Within DFT-LDA, Al2 B2 N3 P1 (No. 25) is found to have a crystal density of 3.306 g/cm³, a mean distance to the closest neighbouring atom of 1.727 angstrom, a lattice parameter a of 2.781 angstrom, a b of 2.969 angstrom, a cell length c of 9.039 angstrom and an average B-site bond length (4 nearest neighbors) of 1.718 angstrom.